1. TiMo (space group Pmmn), (100) surface, 8.9 Å film: PET-OMat-S (machine-learned potential) specific surface energy 2.03 J/m2